First-principles data

At the r2SCAN meta-GGA level, Pd4AgAu (Cmmm) shows an asymmetry parameter of the electric field gradient at Ag of 0.23, a principal component of the electric field gradient at the gold site of -3.00 ×10²¹ V/m², an asymmetry parameter of the electric field gradient at Au of 0.63, an absolute value of eQV_zz/h at the gold nucleus of 39.7 MHz and a highest zero-field quadrupole resonance frequency of the Au nuclei of 21.1 MHz.
At the r2SCAN meta-GGA level, ZrPd4Pt (Cmmm) shows an asymmetry parameter of the electric field gradient at Zr of 0.04, a principal component of the electric field gradient at the platinum site of -20.4 ×10²¹ V/m² and an asymmetry parameter of the electric field gradient at Pt of 0.16.
According to r2SCAN meta-GGA, RuRh4Pt4 (I4/mmm) has an asymmetry parameter of the electric field gradient at Rh of 0.17.
At the r²SCAN+rVV10 level, RbLiHg2Cl6 (R-3) shows an asymmetry parameter of the electric field gradient at Li of 0.00.
At the r2SCAN meta-GGA level, Sr2GdOsO6 (P21/c) shows an asymmetry parameter of the electric field gradient at Gd of 0.12.
According to r2SCAN meta-GGA, VWCoIr (Pmmm) has an asymmetry parameter of the electric field gradient at W of 0.46.
According to r2SCAN meta-GGA, MgTi2Ir5B2 (P4/mbm) has an asymmetry parameter of the electric field gradient at B of 0.56.
According to r²SCAN+rVV10, TlPbHgCl5 (C2/c) has an asymmetry parameter of the electric field gradient at Tl of 0.15, a principal component of the electric field gradient at the mercury site of -11.1 ×10²¹ V/m² and an asymmetry parameter of the electric field gradient at Hg of 0.44.
At the r²SCAN+rVV10 level, Ag2HgSnTeS3 (Cm) shows an asymmetry parameter of the electric field gradient at Sn of 0.23.
According to r2SCAN meta-GGA, VRhPt (Cmcm) has an asymmetry parameter of the electric field gradient at Rh of 0.34.
At the r2SCAN meta-GGA level, LaPtSi (I41md) shows an asymmetry parameter of the electric field gradient at Si of 0.18.
At the r2SCAN meta-GGA level, CsNa4Hg3F12 (Im-3) shows an asymmetry parameter of the electric field gradient at Hg of 0.05, an absolute value of eQV_zz/h at the mercury nucleus of 415 MHz and a highest zero-field quadrupole resonance frequency of the Hg nuclei of 207 MHz.